First-principles data

Within LAK, sulfur substituting for oxygen (SO) in Li8 Nb1 O6 (No. 148) (16.7% S-doped) (remark: doubtful: a missing or small moment may come from starting with too little spin, or none) is found to have a density of states within about 0.4 eV of the Fermi level of 0.234 states/eV per atom.

Au1 Bi2 Y1 (No. 123) was studied in r2SCAN+SOC, where its density of states within about 0.4 eV of the Fermi level equals 0.477 states/eV per atom.

a (1 1 0)-oriented C1 N1 Nb2 surface (No. 36) (8.2 Å thick layer) was studied in MS-B86bl, where its density of states within about 0.2 eV of the Fermi level equals 0.534 states/eV per atom.

Within MACE-MPA-0 (machine-learned potential), Yb2CoNi3Si4 (C222) is found to have a transverse speed of sound in a polycrystal of 2.777 km/s and an elastic Debye temperature of 372.1 K.

Within DFT (r2SCAN), a neutral C vacancy (site 1 of 3) in Nb5WC3N3 (P3m1) (48-atom cell, from the pure elements) is found to have a formation energy of 1.33 eV.

Within SCAN+rVV10, a neutral Se vacancy (site 1 of 4) in Cd5HgSe4Te2 (Cm) (36-atom cell, from the pure elements) (remark: doubtful: it includes the strain energy of another functional's geometry) is found to have a formation energy of 2.84 eV.

Within HSE12, palladium substituting for vanadium (Pd_V) (site 3 of 3) in Ba1 O8 V3 (No. 11) (substitution level 1/12) is found to have a calculated gap between filled and empty levels of 1.951 eV, a net spin moment of the cell of 3 μB and a largest spin moment on one atom of 0.780 μB.

a (1 1 0)-oriented Cd1 K1 O2 Rb1 surface (No. 107) (11.3 Å thick layer) was studied in hybrid DFT (HSE06), where its ionization energy equals 4.80 eV.

C2 Mo3 N2 Ta1 (No. 187) was studied in hybrid DFT (HSE06), where its calculated band gap equals 0.00 eV.

Within r2SCAN+SOC, Nb substituting for Sc in CaScTiPt2 (I-4m2) (1 in 5) is found to have a density of states within about 0.4 eV of the Fermi level of 0.662 states/eV per atom.

Within SCAN+rVV10, As1 Bi1 Mn1 O5 (No. 2) is found to have a largest spin moment on one atom of 4.526 μB.

Within r2SCAN+D3(BJ)-ATM, a (1 1 0)-oriented ordered Cd₀.₅Zn₀.₅S surface (No. 26) (10.2 Å thick layer) is found to have an electron affinity of 3.92 eV.

Within MN12-SX, the neutral calcium vacancy (VCa) in Ca1 Ga2 Pd4 Y1 (No. 187) (32-atom supercell) is found to have a density of states within about 0.4 eV of the Fermi level of 0.378 states/eV per atom.

Silicon substituting for aluminum (SiAl) in Al1 H5 K2 (No. 123) (substitution level 1/4) was studied in DFT (LDA) (remark: doubtful), where its net spin moment of the cell equals 0.194 μB and its largest spin moment on one atom equals 0.012 μB.

Within AM05, neutral oxygen in an interstitial position (Oᵢ) in C4 N4 Ta1 Zr7 (No. 6) (32-atom supercell) is found to have a density of states within about 0.4 eV of the Fermi level of 0.290 states/eV per atom.

The neutral aluminum vacancy (VAl) (site 2 of 2) in Al2 O8 Sn1 W1 (No. 8) (36-atom supercell) was studied in DFT (r2SCAN), where its net spin moment of the cell equals 3 μB and its largest spin moment on one atom equals 0.430 μB.

Within r2SCAN+D3(BJ)-ATM, a neutral Pd vacancy (next to 8 Pd and 4 Sb) in VPd6Sb (P4/mmm) (32-atom cell, from the pure elements) (remark: doubtful: it includes the strain energy of another functional's geometry) is found to have a formation energy of 0.98 eV.

a (1 0 0)-oriented Al1 Mg2 Pd5 surface (No. 55) (5.4 Å thick layer) was studied in HISS, where its work function equals 3.95 eV.

Within hybrid DFT (HSE06), Cl1 I5 Nb1 Rb1 (No. 1) (remark: doubtful) is found to have a hole mass (harmonic mean over directions) of 0.665 m_e.

a (1 0 1)-oriented Co1 Ir5 Rh4 surface (No. 123) (10.6 Å thick layer) was studied in DFT (PBEsol), where its magnetic moment equals 0.14 μB per atom.

Within HISS, In1 Rh7 (No. 225) is found to have a density of states within about 0.4 eV of the Fermi level of 0.607 states/eV per atom.

The (101) surface of BaPbCl4 (P4/mmm) (4.1 Å film) was studied in DFT (r2SCAN), where its electron affinity equals 3.59 eV.

Within DFT (PBEsol), ZrTi7O4 (P3m1) is found to have a formation energy of -1.89 eV per atom.

Cu2 Ge3 Sr3 (No. 63) was studied in hybrid DFT (HSE06), where its density of states within about 0.4 eV of the Fermi level equals 0.405 states/eV per atom.